Computed values

RPBE//r2SCAN+rVV10 gives the reaction Zn (adatom) + Ga (top layer) → Zn (top layer) + Ga (adatom) (incorporation of an adatom) on clean GaSb (110) (A = 1.58 nm² per surface cell) (remark: not checked against measurements; includes a rearrangement of the surface) an incorporation energy (negative if favorable) of -0.17 eV. HSE06-D3(BJ)//r2SCAN+rVV10 gives the reaction N (adatom) + Si (top layer) → N (top layer) + Si (adatom) (incorporation of an adatom) on adsorbate-free Si(001)-(2×1) strained biaxially by −3.0% in the surface plane (A = 2.22 nm² per surface cell) (remark: not checked against measurements) an incorporation energy (negative if favorable) of -0.88 eV.